First-principles data

crystal	symmetry	system	functional	result
monoclinic Nd$_{4}$Cu(TeO$_{3}$)$_{5}$Cl$_{3}$	C2, monoclinic	-	r2SCAN shifted to the HSE06 gap	refractive index at 589 nm at 62° to the c axis 2.02; refractive index for 589 nm light polarised at an angle of 27° to the a-axis 2.05; b-axis refractive index at 589 nm 2.06
tetragonal YNi$_{2}$B$_{2}$C	I4/mmm, tetragonal	-	r2SCAN meta-GGA	g(E$_{F}$) 0.55 per eV per atom
Sc8RuZn2	C2/m	-	r2SCAN meta-GGA	elastic modulus c$_{11}$ 117 GPa; elastic modulus c$_{12}$ 50.9 GPa; elastic modulus c$_{13}$ 57.0 GPa; elastic modulus c$_{22}$ 115 GPa; elastic modulus c$_{23}$ 50.3 GPa; elastic modulus c$_{33}$ 115 GPa
orthorhombic C$_{7}$H$_{18}$N$_{2}$	Cmc2$_{1}$, orthorhombic	-	r2SCAN + spin-orbit coupling	valence-band spin splitting 0.00 meV; conduction-band spin splitting Δ$_{c}$ 0.00 meV
hexagonal Sc$_{2}$Co$_{3}$Al	P6$_{3}$/mmc, hexagonal	-	r2SCAN meta-GGA	unscreened intraband plasma energy 2.91 eV; lowest bare plasma energy over all polarisations 2.49 eV; lowest-energy plasmon 14.83 eV; localized surface plasmon resonance quality factor −ε$_{1}$/ε$_{2}$ at 633 nm 0.15; fraction of incident sunlight absorbed by an opaque specimen 38 %; visible light transmittance of a 10 nm film 21 %
C7H6K3N3O4PbS3	P21/m	-	r2SCAN+rVV10	E above hull 142 meV per atom; cohesive energy of the solid 4.69 eV/atom; density 2.43 g cm⁻³; formation energy per atom including spin-orbit coupling -0.642 eV/atom
orthorhombic Ca$_{3}$Pt$_{4}$Ge$_{4}$	Immm, orthorhombic	-	r2SCAN meta-GGA	interband contribution to ε$_{2}$ at 3 eV 6.8; interband contribution to ε$_{2}$ at 5 eV 6.8
tetragonal SnTe$_{2}$	I-42d, tetragonal	119Sn Mössbauer resonance	r2SCAN+rVV10	Sn isomer shift δ (vs. CaSnO$_{3}$ or SnO$_{2}$) 1.84 mm/s; Mössbauer quadrupole splitting of tin -0.11 mm/s; electric field gradient V$_{zz}$ at Sn 1.33 ×10²¹ V/m²; η of the EFG at Sn 0.00